DFT results

According to r2SCAN, Y3Ga5TiO14 [P321] has a slope of Eg versus pressure of 12.5 meV/GPa, a calculated change in band gap per unit volumetric strain of -1.93 eV, a calculated derivative of the smallest direct gap with respect to ln V of -1.93 eV and a B of 155 GPa.
At the r2SCAN level, BaHf₂F₁₀ [C2/c, no. 15] shows a slope of Eg versus pressure of 61.5 meV/GPa, a calculated change in band gap per unit volumetric strain of -2.51 eV, a calculated derivative of the smallest direct gap with respect to ln V of -2.86 eV and a B of 40.9 GPa.
At the r2SCAN level, ZnCoON [P4/nmm, no. 129] shows a slope of Eg versus pressure of -3.8 meV/GPa, a calculated change in band gap per unit volumetric strain of 0.57 eV, a calculated derivative of the smallest direct gap with respect to ln V of -0.57 eV, a logarithmic volume derivative of the magnetic moment of 0.24 and a B of 151 GPa.
According to r²SCAN+rVV10, rhenium trioxyfluoride [P2/c, no. 13] has a slope of Eg versus pressure of -74.9 meV/GPa, a calculated change in band gap per unit volumetric strain of 1.45 eV, a calculated derivative of the smallest direct gap with respect to ln V of 1.29 eV and a B of 19.3 GPa.